First-principles data

- Mg3Se2S (Imm2): PBE formation energy per atom -1.30 eV/atom